Computed values

When an O atom (bonded to 1 In and 3 Zn; 3.49 Å from the defect) at an O vacancy holding one H (charge -1; as H on metal; the missing O was bonded to 2 In and 2 Zn; nearest metals In at 1.5 Å, In at 2.1 Å, Zn at 2.5 Å, Zn at 2.6 Å and Ga at 3.9 Å) in amorphous InGaZnO4 of low density (5.24 g/cm³) is calculated with HSE06 on r²SCAN geometries (remark: such values missed their lab check; a learned potential made the glass; metals trap two of the electrons, and in HSE06 such forms are almost never as stable as charge +1), the ¹⁷O quadrupole coupling constant (C_Q) is 3.08 MHz.